Simulation summary

unsupported (001) nanosheet of 2 cation layers taken from the Pbcn polymorph of TiO2 (isostructural with α-PbO2), indexed on a 4.5 × 5.5 × 4.9 Å cell, bare
functional: r²SCAN+rVV10
remark: not checked against measurements; the film left that phase as it relaxed, and what it became depends on the search; the k-mesh can miss a band edge
ionization energy averaged over both surfaces: 7.27 eV
EA (average of both surfaces): 4.41 eV
calculated energy gap (counting any surface states): 2.86 eV

Pca2_1 HfO2 (100) slab in vacuum (6 cation layers), polar axis c, at -3% biaxial strain, bare
functional: r²SCAN+rVV10
remark: the same calculation in HSE06 missed its lab check; the k-mesh can miss a band edge
ionisation energy from the bulk band edge (mean of both faces): 8.17 eV

isolated slab with 6 metal-atom layers built from bulk antipolar Pbca ZrO2 in the (100) orientation, indexed on a 10.1 × 5.3 × 5.1 Å cell, with 3 H2O taken up on each face per 27 Å² cell
functional: r²SCAN+rVV10
remark: the same calculation in HSE06 missed its lab check; some molecules are loosely bound and turn easily; sensitive to the arrangement of H; the k-mesh can miss a band edge
ionisation energy from the bulk band edge (mean of both faces): 6.49 eV

a free-standing (100) film of 6 cation layers cut from monoclinic (P21/c) Hf0.5Zr0.5O2, Hf and Zr in alternate planes, at -1.5% biaxial strain, bare
functional: one-shot HSE06 on r²SCAN+rVV10 orbitals and geometries
remark: not checked against measurements; the k-mesh can miss a band edge
ionization energy averaged over both surfaces: 8.28 eV
EA (average of both surfaces): 2.95 eV
calculated energy gap (counting any surface states): 5.33 eV

a free-standing (100) film of 2 cation layers cut from θ (C2/m) Al2O3, indexed on a 11.8 × 2.9 × 5.6 Å cell, bare
functional: one-shot HSE06 on r²SCAN+rVV10 orbitals and geometries
remark: not checked against measurements; the k-mesh can miss a band edge
ionization energy averaged over both surfaces: 8.22 eV
EA (average of both surfaces): 2.06 eV
calculated energy gap (counting any surface states): 6.16 eV

unsupported (110) nanosheet of 7 cation layers taken from cubic rock-salt AlN (Fm-3m), bare
functional: HSE06 on r²SCAN+rVV10 geometries
remark: this method missed its lab check; the k-mesh can miss a band edge
ionisation energy from the bulk band edge (mean of both faces): 5.95 eV

freestanding (-111)-oriented monoclinic ZrO2 (P21/c) thin film with a thickness of 6 cation layers, bare, doped with 2 Gd for Zr and 1 O vacancy per 44 Å² cell, dopants in the middle layers
functional: one-shot HSE06 on r²SCAN+rVV10 orbitals and geometries
remark: not checked against measurements; the k-mesh can miss a band edge; 4f levels left out
ionisation potential referenced to the higher of the two faces' vacuum levels: 7.61 eV
surface ionization potential on the side where the vacuum level lies lower: 7.15 eV
electron affinity of the surface with the higher vacuum level: 2.91 eV
lower-vacuum-level-side electron affinity: 2.45 eV
calculated energy gap (counting any surface states): 4.70 eV